Compound, Symmetry, Case, Functional, Electronic DOS in a window of about ±0.2 eV centered on the Fermi energy [states/eV per atom], E_strain [meV atom⁻¹], Axial stress under uniaxial loading (tensile positive) [GPa]
HgZnSeTe, Pmn21, "+1% uniaxial strain along [100], other dimensions held", DFT-PBEsol, 0.021, 0.573, 0.741
ScNb3C2P2, "P3m1, trigonal", +0.5% [1-100] uniaxial strain, HISS, 0.178, 0.280, 1.450